Within r²SCAN, the V_Al defect in intermetallic AuAl [P21/m] (beta = 92°) (remark: not checked against measurements; the path runs obliquely to this direction) is found to have a migration volume Vm across (100) of 4.8 Å³, a ν* (Vineyard) for the hop across (100) of 7.4 THz and a ν_imag at the saddle point, in magnitude, across (100) of 1.5 THz. Rh(cyclo-CCHCHCHCH)(C2H4)2(ads) on Rh(211) was studied in optB88-vdW//rev-vdW-DF2 (remark: the same calculation in rev-vdW-DF2 missed its lab check), where its E_form (ref. Rh(s), CH4(g), H2(g)) equals 6.71 eV.